According to r2SCAN+rVV10, Ni2SbTe2 [#194] has a shear modulus of elasticity of 26 GPa and a Young's modulus of 67 GPa.

At the r²SCAN level, Zr2SiSb3 [#115] shows a bulk modulus B_0 of 101 GPa.

According to the study of a defect in HSE06 (with r2SCAN+rVV10's lattice and size correction), Si incorporated on the B sublattice (Si_B) in BiBO [#5] has a HSE06 acceptor ionisation energy of the defect, measured from the top of the valence band of 4.78 eV, a min(E_T − E_V, E_C − E_T) for the deepest defect level in HSE06 of 0.79 eV and an E_C − E_D for Si (HSE06) of 0.79 eV.

At the r²SCAN level, a C interstitial (C_i) in Hf7As4 [#12] shows a C–host binding energy for a single guest atom of 0.43 eV, a volume change on inserting one C atom of 4.7 Å^3 and a change in total magnetic moment of the cell on adding one C atom of -0.55 μ_B.